Computed values

Formula; Symmetry; Case; Theory; Remark; Result
cubic Sc₄NiPt₃Cu₄Sn₄; P-43m; -; GGA-PBEsol; doubtful; 589 nm refractive index 2.505
alpha-Zn₃BPO₇; -; S dopant on an O site (S_{O}) (site 1 of 9), 1 out of 28; r2SCAN+D3(BJ)-ATM; -; "theoretical widest DOS gap near the Fermi level EF 3.735 eV; theoretical occupied-unoccupied gap 3.735 eV"